oxygen vacancy (V_O) in low-density amorphous InGaZnO4 (ρ = 5.53 g/cm³), 168-atom sample no. 5; HSE06 (relaxed in HSE06) + transition-state theory with r2SCAN prefactors (remark: a learned potential made the glass; not checked against measurements; corrected for the glass's own relaxation); log10 D (cm²/s) at 100 °C, EF at the CBM, with trapping in charge state 0: -21.1; log10 D (cm²/s) at 200 °C, EF at the CBM, with trapping in charge state 0: -17.0; log10 D (cm²/s) at 300 °C, EF at the CBM, with trapping in charge state 0: -14.3; log10 D (cm²/s) at 400 °C, EF at the CBM, with trapping in charge state 0: -12.4